Computed values

Ti6InBi (Pm-3, no. 200), neutral helium interstitial, 32-atom cell / hybrid DFT (HSE06) / D(E) averaged from about 0.4 eV below to about 0.4 eV above EF: 1.087 states/eV per atom